Formula, Symmetry, Functional, Result
BaCaH₅Ir, P4/nmm, r2SCAN with spin-orbit coupling, spin splitting at the top of the valence band with the r2SCAN meta-GGA 0.000 meV; valence-band-edge Rashba constant calculated with r²SCAN 0.00 eV Å; CB-edge spin splitting Δc from r2SCAN 0.000 meV; Rashba coupling strength αR at the bottom of the conduction band in r2SCAN 0.00 eV Å; valence-band-edge valley splitting calculated with r²SCAN 0.000 meV
Ge₂Li₉, P-1, "a learned potential, on a structure that the potential relaxed and DFT didn't", "volume after relaxation with a machine-learning interatomic potential instead of DFT 16.19 Å^3/atom; MLFF formation energy E_form of the MLFF-optimised structure without DFT re-optimisation -0.259 eV atom⁻¹; ΔE_MLIP vs. competing phases (MLIP-relaxed, not DFT-relaxed) 47 meV per atom"